{"formula": "K8O9Pb2", "sg": "P1, triclinic", "xc": "DFT-r2SCAN", "heat of formation [eV atom⁻¹]": -1.32}
{"formula": "Co2RhSb3", "sg": "P6_3/mcm, hexagonal", "xc": "r2SCAN+rVV10", "site magnetic moment (max.) [μB]": 0.57, "magnetic polarization J [T]": 0.00, "modulus of the electron spin polarization P(E_F) [%]": 0.00, "lowest energy among non-FM spin configurations, referenced to FM [meV per magnetic atom]": -47}